Calculations on HfMoCN [P3m1] with DFT-PBE yield a theoretical density of 11.28 g cm⁻³, a mean distance to the closest neighbouring atom of 2.202 angstrom, a cell length a of 3.027 angstrom, a lattice constant c of 5.573 angstrom and an average Mo-site bond length (6 nearest neighbors) of 2.184 angstrom.

With DFT-PBEsol, we obtain for ordered W$_{0.5}$Mo$_{0.5}$O$_3$ [Amm2] (pressure: 1.5 GPa) an effective mass of electrons of 0.44 m_e.

With MACE-MPA-0 (machine-learned potential), we obtain for the hafnium zirconium niobium oxide HfZr$_2$NbO$_8$ [P2/m] a softest optical mode frequency at q = 0 (negative if unstable) of -194.7 1/cm.

With DFT-PBEsol, we obtain for a sheet of C (+1.5% uniaxial strain in its plane, at right angles to a shortest lattice vector) an IP of 4.37 eV.